Simulation summary

Formula  Space group  Case  Functional  Result
B11 TiAu  P4/nmm  Bi substituting for Au, 25% Bi  MN12-L  density of electronic states g(E) within roughly 0.4 eV on either side of the Fermi level 0.960 states/eV per atom
Ge4 Pt3 Ru1 Sr2  P4̄m2, tetragonal  neutral strontium-on-platinum antisite (5-fold site), cell size N_atoms = 30  PBEsol  density of electronic states g(E) within roughly 0.4 eV on either side of the Fermi level 0.407 states/eV per atom
C5 Mo1 Ti4  R3̄m, rhombohedral  -  OFR2  density of electronic states g(E) within roughly 0.4 eV on either side of the Fermi level 0.263 states/eV per atom
Cr1 Hf1 Pt6  P4/mmm, tetragonal  zirconium substitutional on hafnium, 1-in-4 replacement  HSE12s  density of electronic states g(E) within roughly 0.4 eV on either side of the Fermi level 0.408 states/eV per atom; spin polarization near the Fermi level -19.72 %; total spin magnetic moment of the cell 19.34 Bohr magnetons; maximum atom-resolved spin moment 3.582 Bohr magnetons
ordered CaGa₀.₅Al₀.₅  Cmcm, orthorhombic  -  rev-vdW-DF2  density of electronic states g(E) within roughly 0.4 eV on either side of the Fermi level 0.611 states/eV per atom
C1 Cr2 N3 Ti2  R3̄m, rhombohedral  neutral carbon-on-nitrogen antisite (next to 6 Ti), cell size N_atoms = 32  r2SCAN+rVV10  density of electronic states g(E) within roughly 0.4 eV on either side of the Fermi level 0.470 states/eV per atom; spin polarization near the Fermi level 40.25 %; total spin magnetic moment of the cell 18.98 Bohr magnetons; maximum atom-resolved spin moment 2.329 Bohr magnetons
Ag3 Al4 Cu1 La2  P4̄m2, tetragonal  gallium substitutional on aluminum (site 2 of 3), doped with 5% gallium  PBEsol  density of electronic states g(E) within roughly 0.4 eV on either side of the Fermi level 0.642 states/eV per atom
C3 Ge5 Si4 Sn4  P1, triclinic  gallium substitutional on silicon (site 1 of 4), 1-in-8 replacement  r2SCAN  density of electronic states g(E) within roughly 0.4 eV on either side of the Fermi level 0.091 states/eV per atom
Ag1 Al8 Y2  P4/mmm, tetragonal  neutral aluminum-site vacancy (site 1 of 3), cell size N_atoms = 33  mBEEF  density of electronic states g(E) within roughly 0.4 eV on either side of the Fermi level 0.324 states/eV per atom
C1 Mo1 Nb1 Ru1  P6̄m2, hexagonal  vanadium substitutional on niobium, 1-in-8 replacement  PBEsol  density of electronic states g(E) within roughly 0.4 eV on either side of the Fermi level 0.616 states/eV per atom
In5 Ni1 Rh4  P4/mmm, tetragonal  lead substitutional on indium (site 1 of 3), 1-in-20 replacement  r2SCAN  density of electronic states g(E) within roughly 0.4 eV on either side of the Fermi level 0.438 states/eV per atom
Fe11 Si5  Pm3̄m, cubic  gold substitutional on silicon (site 2 of 3), 1-in-10 replacement  r2SCAN  density of electronic states g(E) within roughly 0.4 eV on either side of the Fermi level 0.697 states/eV per atom; maximum atom-resolved spin moment 2.776 Bohr magnetons